Relaxed structures from a DFT study of interstitial H near the interface of Si3N4 on the polar faces of Al0.25Ga0.75N

They can include metastable forms and reference structures, such as a clean host or a free molecule. Learned potentials proposed many of the starting structures, and made any amorphous part.

A periodic cell (Al20Ga55H22N146Si50, charge -1), relaxed in r2SCAN:
293
Lattice="11.4786 0 0 -0.4415 11.4701 0 -0.3003 -0.2072 23.7841" pbc="T T T"
H 7.183 10.428 0.038
N 10.235 1.198 0.46
N 0.034 6.644 0.528
N 7.098 2.011 0.655
N 9.184 4.44 0.673
N 4.265 10.989 0.72
N 3.76 2.785 0.782
N 0.733 3.536 0.828
N 6.078 4.999 0.776
N 2.099 8.897 0.847
N 10.561 9.702 0.822
N 8.294 7.383 0.918
N 5.249 8.02 0.912
N 1.692 0.439 0.985
N 3.09 5.838 0.953
N 7.432 10.467 1.017
Ga 8.781 2.519 1.216
Al 0.436 1.681 1.349
Ga 10.131 7.875 1.319
Al 9.227 10.984 1.3
Ga 5.68 3.066 1.404
Ga 2.561 4.125 1.435
Ga 10.948 4.89 1.392
Ga 7.815 5.574 1.435
Al 4.768 6.252 1.449
Ga 1.775 7.064 1.377
Al 0.85 10.216 1.419
Ga 6.457 0.389 1.454
Ga 3.454 0.924 1.469
Ga 6.979 8.667 1.526
Ga 3.893 9.301 1.48
H 5.176 1.431 1.983
N 8.792 2.524 3.245
N 9.235 10.94 3.227
N 0.349 1.765 3.27
N 10.966 4.855 3.307
N 10.102 7.848 3.284
N 0.856 10.078 3.331
N 6.567 0.193 3.428
N 3.45 0.95 3.449
N 5.678 3.348 3.385
N 2.576 4.064 3.396
N 7.829 5.555 3.364
N 4.825 6.335 3.376
N 1.732 7.121 3.377
N 6.952 8.616 3.445
N 3.898 9.326 3.417
Ga 1.665 0.449 3.922
Ga 10.091 1.249 3.93
Ga 6.997 2.019 3.936
Ga 9.201 4.291 3.939
Al 3.043 5.834 3.912
Ga 10.547 9.653 3.92
Ga 3.912 2.757 3.976
Ga 0.808 3.523 3.954
Al 6.093 5.07 3.973
Ga -0.035 6.617 3.985
Ga 8.331 7.347 3.961
Al 5.218 8.088 4.003
Al 2.14 8.867 3.991
Ga 7.471 10.429 3.972
Ga 4.353 11.159 4.026
N 2.998 5.85 5.847
N 1.679 0.462 5.907
N 10.094 1.231 5.893
N 6.991 1.966 5.915
N 3.895 2.76 5.933
N 0.774 3.549 5.918
N 9.254 4.305 5.898
N 6.109 5.056 5.865
N -0.032 6.563 5.941
N 8.338 7.363 5.907
N 5.193 8.136 5.89
N 2.164 8.858 5.899
N 10.536 9.653 5.88
N 7.432 10.451 5.935
N 4.37 11.132 5.992
Al 6.551 0.214 6.519
Ga 3.45 0.968 6.545
Ga 8.762 2.505 6.507
Ga 5.669 3.267 6.524
Ga 2.569 4.056 6.512
Al 10.982 4.806 6.513
Ga 7.876 5.563 6.489
Ga 4.774 6.327 6.508
Al 1.721 7.101 6.482
Ga 10.111 7.878 6.523
Ga 6.979 8.644 6.498
Al 3.894 9.372 6.516
Ga 0.829 10.148 6.545
Ga 9.215 10.919 6.539
Ga 0.38 1.744 6.553
N 6.537 0.218 8.432
N 10.991 4.795 8.414
N 7.827 5.557 8.43
N 1.725 7.1 8.376
N 6.944 8.626 8.447
N 3.921 9.331 8.411
N 3.42 1.006 8.521
N 0.415 1.706 8.531
N 8.759 2.507 8.455
N 5.63 3.289 8.49
N 2.609 4.011 8.48
N 4.825 6.32 8.473
N 10.105 7.915 8.47
N 0.845 10.193 8.524
N 9.214 10.918 8.495
Ga 9.199 4.316 9.021
Al 6.106 5.036 9.04
Ga -0.04 6.606 9.017
Ga 8.314 7.362 9.008
Al 5.221 8.093 9.022
Ga 10.087 1.24 9.105
Ga 6.979 2.002 9.08
Al 3.897 2.76 9.091
Ga 0.841 3.521 9.124
Ga 3.02 5.818 9.08
Ga 2.153 8.86 9.104
Ga 7.428 10.411 9.073
Ga 4.308 11.139 9.051
Al 1.718 0.458 9.16
Ga 10.559 9.696 9.184
N 9.192 4.316 10.947
N 6.126 5.006 10.937
N -0.02 6.645 10.943
N 8.342 7.384 10.918
N 5.208 8.091 10.91
N 3.9 2.768 10.995
N 2.962 5.845 11.03
N 7.429 10.413 11.039
N 4.26 11.052 10.997
N 1.686 0.458 11.09
N 10.066 1.298 11.052
N 7.037 1.983 11.057
N 0.815 3.499 11.128
N 2.177 8.808 11.075
N 10.556 9.758 11.206
Ga 10.964 4.87 11.518
Ga 4.78 6.276 11.546
Ga 6.462 0.169 11.578
Al 0.35 1.71 11.646
Al 8.782 2.582 11.57
Ga 5.667 3.233 11.619
Ga 7.858 5.623 11.574
Ga 10.096 7.904 11.594
Ga 6.98 8.599 11.553
Al 3.925 9.272 11.597
Ga 3.476 0.972 11.699
Al 1.667 7.074 11.667
Ga 9.128 11.028 11.748
Ga 2.601 4.061 11.772
Ga 0.941 10.12 11.859
H 0.225 1.513 13.224
H 3.733 1.132 13.281
N 6.087 0.007 13.409
N 8.935 2.948 13.377
N 10.786 5.204 13.445
N 5 6.113 13.444
N 6.973 8.284 13.441
N 8.068 5.773 13.491
N 1.387 7.154 13.539
N 9.986 7.82 13.488
N 4.052 8.697 13.546
N 2.945 4.28 13.646
N 5.569 3.146 13.715
N 9.014 -0.002 13.795
N 1.568 9.833 13.805
H 6.541 3.395 13.934
H -0.024 4.537 13.864
Si 9.14 4.568 13.926
H 4.255 9.63 13.942
Si 8.388 7.418 13.998
Si 5.482 7.622 14.033
Si -0.221 6.843 14.108
Si 4.548 4.659 14.2
H 0.436 2.651 14.282
Si 2.376 8.346 14.305
H 9.313 10.974 14.347
Si 5.59 1.342 14.432
Si 6.948 11.186 14.474
Si 8.829 1.723 14.555
N 0.543 3.39 14.991
N 7.249 1.388 15.13
Si 2.164 3.901 15.108
Si 0.886 10.605 15.097
N 1.515 0.807 15.36
N 10.66 10.649 15.519
N 9.193 4.321 15.594
N 3.361 2.739 15.691
N 5.68 7.657 15.744
N 8.456 7.859 15.704
N 4.647 0.463 15.755
N 10.087 1.837 15.755
N 6.579 10.179 15.776
N 4.7 4.838 15.931
N -0.392 6.793 15.858
Si 10.608 3.458 16.017
N 2.798 8.046 15.992
Si -0.11 0.809 16.125
Si 3.013 1.179 16.128
H 9.036 5.114 16.202
N 1.94 5.255 16.233
Si 7.027 8.591 16.286
Si 9.796 7.585 16.741
Si 4.362 7.929 16.738
N 1.274 10.023 16.735
Si 4.53 3.346 16.825
Si 5.259 10.867 16.77
H 6.418 2.069 16.911
Si 3.433 5.395 17.042
Si 0.49 5.751 16.996
Si -0.377 10.2 17.141
Si 2.497 9.163 17.438
N 4.233 9.577 17.37
N 11.065 4.209 17.456
N 5.688 2.368 17.563
H 6.807 6.044 17.675
N -0.156 0.317 17.847
N 2.581 1.356 17.772
N 10.289 8.917 17.781
N 9.39 6.432 17.93
N 4.044 6.702 17.938
N 6.843 0.124 18.019
N 3.481 4.004 18.037
N 7.074 8.77 17.996
H 2.04 0.614 18.189
N 0.596 6.745 18.429
H 8.719 2.145 18.514
Si 7.919 5.99 18.638
Si 7.36 10.362 18.727
Si 2.663 2.732 18.781
Si 10.051 3.886 18.897
Si 5.902 1.284 19.001
N 9.633 2.207 18.956
N 8.347 4.428 19.187
Si 10.559 6.511 19.218
N 2.091 8.845 19.165
Si 10.348 0.686 19.265
N 8.967 10.673 19.344
Si 10.098 9.296 19.486
Si 6.496 8.126 19.565
Si 4.27 6.277 19.664
N 4.968 -0.057 19.791
N 1.287 3.03 19.802
Si 1.597 7.266 19.782
N 10.921 4.976 19.92
N 3.808 2.3 19.959
N 5.417 4.905 19.991
N 2.557 5.86 20.114
N 7.491 6.861 20.087
N 4.886 7.924 20.105
N 6.394 2.484 20.212
N 9.889 7.771 20.158
N 6.638 9.754 20.163
N 2.128 0.323 20.338
Si 7.103 4.051 20.293
N -0.038 9.89 20.432
Si 1.708 10.067 20.408
Si 1.116 4.652 20.462
Si 3.763 0.74 20.645
Si 4.886 3.374 20.596
Si 4.774 9.742 20.638
Si 1.105 1.596 20.886
H -0.397 10.706 20.945
N 10.969 0.934 20.975
Si 8.686 7.37 21.317
N 0.697 7.368 21.398
H 0.158 8.233 21.359
N 3.124 9.878 21.486
Si 7.244 10.089 21.777
N 8.362 0.271 22.031
N 7.338 4.329 22.027
N 4.493 3.644 22.241
N 0.764 4.829 22.174
N 9.543 6.03 22.2
N 8.192 8.738 22.166
N 5.512 10.143 22.234
N 4.048 0.936 22.323
Si 9.8 1.25 22.378
N 1.633 2.291 22.368
N 10.092 3.035 22.366
H 5.456 6.115 22.394
H 7.586 0.798 22.462
Si -0.169 6.245 22.496
Si 8.947 4.407 22.684
Si 5.75 4.727 22.816
Si 4.021 10.806 22.795
Si 3.389 2.419 22.877
Si 0.35 3.349 22.889
H 1.877 8.678 23.61
H 10.222 9.475 23.581
H 7.934 7.332 23.69
H 4.974 7.873 23.675

A periodic cell (Al20Ga55H22N146Si50, net moment 1 μB), relaxed in r2SCAN:
293
Lattice="11.4786 0 0 -0.4415 11.4701 0 -0.3003 -0.2072 23.7841" pbc="T T T"
H 7.26 10.37 0.028
N 10.212 1.214 0.521
N 9.229 4.391 0.648
N 0.052 6.646 0.562
N 7.005 1.992 0.818
N 3.883 2.744 0.822
N 6.024 5.087 0.79
N 10.562 9.699 0.825
N 4.311 11.103 0.78
N 0.854 3.552 0.904
N 3.076 5.842 0.914
N 8.3 7.386 0.9
N 5.235 8.089 0.92
N 2.127 8.923 0.851
N 1.647 0.444 0.953
N 7.468 10.445 1.014
Ga 8.753 2.518 1.232
Ga 7.839 5.563 1.346
Ga 10.125 7.873 1.326
Al 9.246 10.989 1.324
Ga 6.537 0.3 1.439
Ga 3.377 0.919 1.426
Al 0.418 1.704 1.376
Ga 5.727 3.233 1.373
Ga 10.972 4.872 1.403
Ga 1.719 7.126 1.438
Al 0.833 10.22 1.414
Ga 2.623 4.044 1.525
Al 4.804 6.336 1.484
Ga 6.997 8.654 1.538
Ga 3.901 9.378 1.509
N 9.228 10.953 3.242
N 0.368 1.778 3.288
N 8.799 2.532 3.255
N 10.974 4.861 3.317
N 7.823 5.561 3.314
N 10.105 7.859 3.289
N 0.86 10.093 3.325
N 6.526 0.221 3.385
N 3.493 0.985 3.38
N 5.669 3.343 3.352
N 2.606 4.104 3.429
N 4.784 6.356 3.373
N 1.75 7.12 3.381
N 6.942 8.627 3.447
N 3.89 9.348 3.43
Ga 1.69 0.466 3.925
Ga 10.098 1.262 3.946
Ga 7.005 2.035 3.923
Ga 9.193 4.307 3.937
Ga 10.543 9.667 3.934
Ga 3.93 2.771 4.003
Ga 0.808 3.541 3.977
Al 6.093 5.076 3.951
Al 3.042 5.855 4.006
Ga -0.046 6.622 4.001
Ga 8.327 7.346 3.956
Al 5.21 8.111 4.02
Al 2.136 8.886 4.01
Ga 7.455 10.45 3.974
Ga 4.343 11.173 4.043
N 6.1 5.07 5.843
N 1.691 0.478 5.896
N 10.095 1.246 5.898
N 6.984 1.978 5.899
N 3.892 2.772 5.938
N 0.776 3.565 5.925
N 9.247 4.322 5.892
N 2.991 5.867 5.891
N -0.033 6.579 5.944
N 8.33 7.375 5.898
N 5.184 8.149 5.895
N 2.156 8.869 5.903
N 10.531 9.669 5.883
N 7.418 10.473 5.924
N 4.362 11.149 5.991
Al 6.543 0.234 6.533
Ga 8.757 2.52 6.511
Ga 5.671 3.282 6.533
Ga 2.564 4.064 6.546
Al 10.975 4.82 6.525
Ga 7.869 5.576 6.494
Ga 4.779 6.342 6.533
Al 1.708 7.121 6.517
Ga 10.101 7.893 6.533
Ga 6.974 8.66 6.504
Al 3.886 9.386 6.531
Ga 9.206 10.935 6.547
Ga 3.448 0.983 6.572
Ga 0.38 1.755 6.564
Ga 0.822 10.166 6.559
N 6.527 0.233 8.435
N 10.98 4.809 8.418
N 7.815 5.57 8.428
N 1.71 7.119 8.396
N 6.934 8.642 8.446
N 3.908 9.346 8.416
N 3.411 1.02 8.529
N 0.407 1.718 8.532
N 8.748 2.52 8.452
N 5.622 3.303 8.488
N 2.599 4.024 8.496
N 4.818 6.334 8.483
N 10.092 7.929 8.472
N 0.834 10.21 8.528
N 9.202 10.932 8.496
Ga 9.186 4.328 9.031
Ga -0.057 6.622 9.035
Ga 8.301 7.376 9.019
Al 5.21 8.111 9.036
Ga 10.075 1.253 9.114
Ga 6.971 2.016 9.094
Al 3.89 2.774 9.108
Ga 0.827 3.534 9.142
Al 6.097 5.049 9.055
Ga 3.007 5.836 9.098
Ga 2.14 8.88 9.129
Ga 7.418 10.424 9.087
Ga 4.299 11.152 9.068
Al 1.706 0.472 9.176
Ga 10.546 9.71 9.199
N 6.11 5.016 10.943
N 8.324 7.396 10.925
N 5.191 8.108 10.918
N 3.889 2.781 11.002
N 9.175 4.327 10.953
N 2.943 5.863 11.038
N -0.041 6.661 10.953
N 7.417 10.424 11.045
N 4.246 11.066 11.003
N 1.671 0.472 11.098
N 10.052 1.311 11.057
N 7.025 1.996 11.062
N 0.797 3.511 11.136
N 2.159 8.828 11.092
N 10.539 9.77 11.215
Ga 10.945 4.885 11.53
Ga 6.451 0.181 11.587
Al 8.77 2.594 11.585
Ga 5.655 3.244 11.638
Ga 7.84 5.635 11.586
Ga 4.764 6.291 11.553
Ga 10.074 7.918 11.615
Ga 6.964 8.611 11.571
Al 3.909 9.288 11.616
Ga 3.462 0.986 11.71
Al 0.334 1.721 11.658
Al 1.645 7.089 11.684
Ga 2.586 4.075 11.78
Ga 9.112 11.041 11.766
Ga 0.92 10.138 11.886
H 0.209 1.501 13.233
H 3.718 1.137 13.288
N 6.075 0.005 13.411
N 8.925 2.956 13.394
N 10.761 5.222 13.449
N 4.981 6.13 13.442
N 8.041 5.778 13.499
N 1.35 7.176 13.549
N 9.952 7.835 13.506
N 6.947 8.291 13.453
N 2.931 4.296 13.644
N 4.018 8.716 13.556
N 5.553 3.152 13.718
N 9.003 0.005 13.803
N 1.517 9.859 13.831
H 6.524 3.398 13.947
H -0.044 4.555 13.864
Si 9.12 4.582 13.938
Si 8.357 7.421 14.018
Si 5.45 7.636 14.045
H 4.222 9.646 13.961
Si -0.255 6.858 14.127
Si 4.532 4.675 14.198
H 0.427 2.652 14.259
Si 2.335 8.371 14.318
Si 5.565 1.334 14.437
H 9.3 10.982 14.362
Si 6.933 11.176 14.48
Si 8.806 1.728 14.569
N 0.528 3.4 14.961
N 7.229 1.379 15.136
Si 2.15 3.908 15.104
Si 0.841 10.617 15.139
N 1.478 0.818 15.416
N 9.195 4.343 15.605
N 10.612 10.673 15.561
N 4.614 0.441 15.738
N 3.335 2.738 15.678
N 8.418 7.831 15.729
N 10.054 1.857 15.795
N 5.634 7.654 15.754
N 6.557 10.153 15.767
N 4.685 4.85 15.922
N -0.435 6.786 15.881
Si 10.61 3.473 15.991
N 2.742 8.075 15.994
Si -0.142 0.827 16.168
Si 2.996 1.186 16.153
H 9.013 5.113 16.236
N 1.933 5.27 16.225
Si 6.99 8.567 16.309
Si 4.307 7.936 16.739
Si 5.232 10.84 16.75
Si 4.517 3.353 16.795
Si 9.739 7.551 16.791
N 1.215 10.032 16.78
H 6.407 2.061 16.869
Si 3.426 5.403 17.049
Si 0.499 5.782 16.994
Si -0.439 10.209 17.178
N -0.361 4.17 17.444
N 4.194 9.58 17.365
N 5.646 2.329 17.498
Si 2.462 9.181 17.456
N 2.604 1.361 17.813
H 6.745 5.942 17.776
N 10.232 8.916 17.809
N -0.222 0.351 17.896
N 3.968 6.736 17.94
N 6.801 0.075 18.004
N 3.487 4.007 18.017
N 9.325 6.396 17.985
N 7.048 8.739 18.019
H 2.049 0.628 18.225
H 8.958 2.07 18.291
N 0.545 6.786 18.424
Si 7.85 5.85 18.742
Si 7.329 10.332 18.743
Si 2.771 2.735 18.832
Si 5.799 1.224 18.93
Si 10.143 3.925 18.857
N 8.447 4.297 19.065
N 9.499 2.171 19.162
Si 10.527 6.5 19.225
N 2.081 8.873 19.199
Si 10.352 0.628 19.373
N 8.951 10.644 19.409
Si 10.092 9.278 19.523
Si 6.494 8.076 19.597
Si 4.184 6.304 19.684
N 4.939 -0.16 19.788
Si 1.532 7.315 19.791
N 4.043 2.291 19.899
N 1.415 3.05 19.884
N 10.981 4.965 19.939
N 6.494 2.338 20.06
N 5.212 5.058 20.081
N 2.467 5.913 20.108
N 7.5 6.818 20.149
N 4.861 7.944 20.116
Si 7.96 3.122 20.221
N 9.906 7.754 20.199
N 6.65 9.718 20.197
N 2.188 0.353 20.396
N -0.024 9.91 20.446
Si 5.162 3.463 20.535
Si 1.188 4.69 20.488
Si 1.736 10.087 20.459
Si 3.841 0.765 20.641
Si 4.775 9.697 20.663
Si 1.179 1.624 20.943
N 11.025 0.942 21.023
H -0.392 10.69 21
Si 8.7 7.327 21.344
H 0.137 8.27 21.434
N 0.693 7.416 21.456
N 3.127 9.845 21.581
N 7.982 3.532 21.801
Si 7.288 10.064 21.785
N 8.433 0.258 22.057
N 4.654 3.583 22.238
N 0.887 4.88 22.234
N 9.592 5.986 22.227
N 8.229 8.711 22.204
N 4.16 0.929 22.318
H 6.612 5.631 22.277
N 5.548 10.116 22.278
H 7.637 0.818 22.387
Si 9.878 1.273 22.434
N 1.803 2.308 22.419
N 10.434 2.985 22.487
Si -0.143 6.255 22.511
Si 9.186 4.261 22.632
Si 5.355 5.065 22.798
Si 4.07 10.807 22.806
Si 3.544 2.405 22.871
Si 0.564 3.369 22.959
H 1.9 8.692 23.612
H 10.194 9.467 23.584
H 2.74 5.611 23.673
H 7.952 7.385 23.677
H 4.961 7.937 23.681

A periodic cell (Al20Ga55H22N146Si50, charge -1), relaxed in r2SCAN:
293
Lattice="11.4786 0 0 -0.4415 11.4701 0 -0.3003 -0.2072 23.7841" pbc="T T T"
H 7.279 10.432 0.036
N 10.156 1.286 0.54
N 0.042 6.656 0.535
N 9.23 4.367 0.623
N 7.002 1.992 0.843
N 3.916 2.754 0.827
N 6.054 5.078 0.843
N 10.552 9.729 0.823
N 4.298 11.111 0.789
N 3.095 5.861 0.934
N 8.307 7.384 0.903
N 5.241 8.119 0.948
N 2.118 8.936 0.855
N 1.636 0.468 0.962
N 0.94 3.59 0.964
N 7.467 10.459 1.028
Al 0.392 1.736 1.343
Ga 8.753 2.501 1.256
Ga 7.842 5.55 1.329
Ga 10.12 7.895 1.314
Al 9.239 11.045 1.305
Ga 6.527 0.306 1.447
Ga 3.373 0.945 1.419
Ga 5.753 3.259 1.377
Ga 10.984 4.863 1.385
Al 4.842 6.343 1.449
Ga 1.723 7.129 1.422
Al 0.827 10.241 1.411
Ga 7.004 8.665 1.53
Ga 3.9 9.383 1.515
Ga 2.693 4.066 1.566
N 9.228 10.969 3.243
N 0.364 1.794 3.283
N 8.791 2.546 3.285
N 10.974 4.87 3.309
N 7.841 5.571 3.322
N 10.111 7.873 3.284
N 0.858 10.105 3.325
N 6.522 0.226 3.399
N 3.491 0.996 3.384
N 5.673 3.345 3.379
N 4.792 6.37 3.376
N 1.749 7.128 3.377
N 6.95 8.638 3.45
N 3.886 9.358 3.441
N 2.627 4.116 3.466
Ga 1.685 0.483 3.909
Ga 10.1 1.276 3.943
Ga 7.003 2.042 3.929
Ga 9.196 4.319 3.94
Al 6.099 5.088 3.935
Ga 8.331 7.353 3.947
Ga 10.539 9.681 3.924
Ga 3.942 2.775 4.017
Ga 0.816 3.553 3.964
Al 3.058 5.874 4.005
Ga -0.045 6.63 3.989
Al 5.215 8.117 4.01
Al 2.133 8.894 4.004
Ga 7.458 10.458 3.969
Ga 4.338 11.181 4.042
N 6.103 5.078 5.843
N 1.689 0.486 5.893
N 10.096 1.253 5.904
N 6.983 1.982 5.914
N 0.777 3.575 5.924
N 9.25 4.329 5.903
N 2.992 5.881 5.897
N -0.034 6.585 5.942
N 8.332 7.384 5.899
N 5.186 8.159 5.895
N 2.152 8.876 5.904
N 10.53 9.676 5.882
N 7.418 10.48 5.928
N 3.893 2.775 5.955
N 4.359 11.156 5.997
Al 6.542 0.239 6.532
Ga 8.757 2.526 6.508
Ga 5.674 3.291 6.529
Ga 2.565 4.073 6.538
Al 10.976 4.827 6.521
Ga 7.87 5.584 6.487
Ga 4.783 6.35 6.526
Al 1.706 7.129 6.513
Ga 10.101 7.899 6.526
Ga 6.976 8.667 6.497
Al 3.885 9.391 6.525
Ga 0.82 10.175 6.55
Ga 9.205 10.942 6.542
Ga 3.445 0.987 6.571
Ga 0.38 1.764 6.556
N 6.524 0.235 8.439
N 10.978 4.814 8.42
N 7.813 5.575 8.429
N 1.705 7.123 8.396
N 6.931 8.645 8.446
N 3.905 9.349 8.416
N 3.407 1.023 8.533
N 0.405 1.723 8.532
N 8.746 2.523 8.456
N 5.62 3.308 8.492
N 2.596 4.029 8.495
N 4.816 6.338 8.484
N 10.089 7.932 8.472
N 0.83 10.214 8.526
N 9.2 10.934 8.498
Ga 9.183 4.332 9.027
Ga -0.061 6.625 9.034
Ga 8.298 7.379 9.016
Al 5.208 8.114 9.031
Ga 10.073 1.256 9.109
Ga 6.968 2.019 9.089
Al 3.887 2.778 9.103
Ga 0.825 3.538 9.137
Al 6.095 5.053 9.052
Ga 3.004 5.84 9.092
Ga 2.136 8.883 9.123
Ga 7.414 10.426 9.084
Ga 4.295 11.155 9.064
Al 1.702 0.475 9.172
Ga 10.543 9.712 9.195
N 6.106 5.018 10.942
N 8.319 7.396 10.926
N 5.187 8.11 10.916
N 3.883 2.783 11
N 9.169 4.327 10.952
N 2.936 5.864 11.036
N -0.049 6.661 10.954
N 7.411 10.423 11.046
N 4.24 11.066 11.002
N 1.665 0.472 11.095
N 10.047 1.31 11.056
N 7.019 1.996 11.063
N 0.792 3.512 11.136
N 2.152 8.826 11.089
N 10.534 9.769 11.216
Ga 10.939 4.884 11.53
Ga 4.758 6.293 11.547
Ga 6.444 0.181 11.587
Al 8.764 2.593 11.58
Ga 5.649 3.245 11.634
Ga 7.835 5.634 11.585
Ga 10.068 7.917 11.619
Ga 6.959 8.61 11.571
Al 3.903 9.287 11.613
Ga 3.456 0.987 11.707
Al 0.33 1.721 11.653
Al 1.636 7.089 11.683
Ga 2.58 4.076 11.776
Ga 9.107 11.04 11.763
Ga 0.915 10.138 11.881
H 0.206 1.502 13.229
H 3.701 1.137 13.284
N 6.066 0.004 13.412
N 8.918 2.95 13.39
N 4.972 6.128 13.437
N 10.751 5.215 13.451
N 8.032 5.769 13.501
N 9.94 7.828 13.512
N 6.941 8.286 13.454
N 2.919 4.298 13.642
N 1.336 7.171 13.55
N 4.009 8.712 13.552
N 5.544 3.15 13.716
N 8.993 0 13.801
N 1.513 9.853 13.82
H 6.513 3.398 13.945
H -0.053 4.549 13.865
Si 9.112 4.573 13.94
Si 8.346 7.412 14.026
Si 5.44 7.635 14.043
H 4.211 9.641 13.959
Si -0.267 6.85 14.133
Si 4.521 4.676 14.194
H 0.42 2.647 14.263
Si 2.326 8.365 14.315
Si 5.558 1.333 14.442
H 9.291 10.976 14.359
Si 6.923 11.172 14.484
Si 8.799 1.72 14.563
N 0.52 3.394 14.964
N 7.224 1.378 15.135
Si 2.143 3.906 15.105
Si 0.83 10.603 15.129
N 1.47 0.804 15.408
N 10.599 10.657 15.54
N 9.184 4.328 15.608
N 4.606 0.441 15.738
N 3.326 2.731 15.669
N 5.62 7.656 15.749
N 8.4 7.807 15.741
N 10.048 1.846 15.787
N 6.551 10.154 15.775
N 4.673 4.848 15.914
N -0.457 6.765 15.887
Si 10.603 3.462 15.995
N 2.728 8.069 15.987
Si 2.986 1.181 16.15
Si -0.15 0.807 16.155
H 9 5.098 16.239
N 1.923 5.265 16.226
Si 6.976 8.563 16.315
Si 4.292 7.934 16.735
Si 4.511 3.351 16.785
Si 9.713 7.515 16.812
N 1.191 10.008 16.763
Si 5.222 10.842 16.763
H 6.405 2.055 16.879
Si 0.493 5.778 17
Si 3.419 5.399 17.051
Si -0.463 10.182 17.161
N 4.173 9.58 17.353
N 5.643 2.338 17.495
N -0.372 4.155 17.451
Si 2.446 9.18 17.457
N 2.59 1.352 17.808
H 6.775 5.823 17.774
N 10.21 8.894 17.81
N -0.229 0.329 17.869
N 3.96 6.736 17.931
N 6.759 0.08 18.022
N 3.476 3.994 18.003
N 9.314 6.347 18.012
N 7.026 8.736 18.019
H 8.97 2.054 18.139
H 2.029 0.623 18.222
N 0.536 6.789 18.42
Si 2.789 2.72 18.834
Si 7.833 5.798 18.794
Si 7.295 10.334 18.756
Si 10.165 3.932 18.884
Si 5.729 1.244 18.957
N 9.444 2.13 19.05
Si 10.532 6.49 19.245
N 2.046 8.895 19.197
Si 10.342 0.617 19.337
N 8.487 4.297 19.25
N 8.93 10.639 19.379
Si 10.056 9.272 19.527
Si 6.473 8.072 19.596
Si 4.194 6.3 19.686
N 4.104 2.242 19.849
Si 1.531 7.325 19.785
N 4.464 11.28 19.798
N 1.472 3.071 19.902
N -0.441 4.957 19.947
N 5.23 5.035 19.995
N 6.51 2.338 20.067
N 2.483 5.934 20.088
N 7.467 6.807 20.148
N 4.839 7.943 20.094
Si 8.062 2.91 20.17
N 9.878 7.742 20.203
N 6.638 9.698 20.206
N 2.152 0.374 20.419
N -0.071 9.939 20.448
Si 5.17 3.471 20.545
Si 1.248 4.704 20.505
Si 1.699 10.107 20.471
Si 3.821 0.743 20.662
Si 4.746 9.675 20.675
N 10.959 1.059 20.95
Si 1.148 1.665 20.967
H -0.45 10.71 21.007
Si 8.67 7.28 21.346
N 0.668 7.419 21.428
H 0.102 8.264 21.406
N 3.086 9.846 21.587
N 8.479 2.875 21.796
Si 7.267 10.013 21.808
N 8.399 0.163 22.056
N 4.67 3.595 22.216
N 0.995 4.932 22.249
N 9.584 5.892 22.172
N 8.197 8.644 22.217
H 7.571 0.717 22.301
N 4.181 0.921 22.323
Si 9.688 1.517 22.294
H 6.829 5.039 22.326
N 5.512 10.064 22.285
N 1.868 2.319 22.426
Si -0.13 6.234 22.494
N 10.648 3.051 22.595
Si 9.3 4.16 22.633
Si 5.355 5.209 22.74
Si 4.058 10.795 22.816
Si 3.606 2.424 22.869
Si 0.722 3.426 23.023
H 1.902 8.71 23.616
H 10.195 9.505 23.582
H 2.802 5.625 23.692
H 7.945 7.39 23.679
H 4.96 7.885 23.705
